First-principles data

When Sr<sub>2</sub>In<sub>2</sub>Al<sub>2</sub>Te<sub>5</sub>Se<sub>3</sub> [P1, triclinic] is calculated with HSE06 (remark: doubtful: it includes the strain energy of another functional's geometry), the mixing energy relative to SrInAlTe<sub>4</sub> and SrInAlSe<sub>4</sub> in the P4/nbm structure is 16.05 meV per atom.